DFT results

Within HSE06, BaIn2Mg2Sc (P-3m1) is found to have a C33 of 64.70 GPa, a C44 of 23.97 GPa, a ν_H of 0.214, an isotropic aggregate V_P of 4.123 km/s, a transverse wave speed c_T in a polycrystalline solid of 2.487 km/s and a Debye temperature from elastic constants of 266.3 K. Within EAM (force field), FeMo3Al2 (P3m1) (remark: not the ground state) is found to have a volume of 16 A^3/atom. BaGe2PtSn (I4mm) was studied in r²SCAN, where its ΔH_f equals -0.7 eV atom⁻¹. AuIn2Zn (P6_3/mmc) was studied in PET-OMAD-S (machine-learned potential), where its ΔH_f equals 0.0 eV atom⁻¹.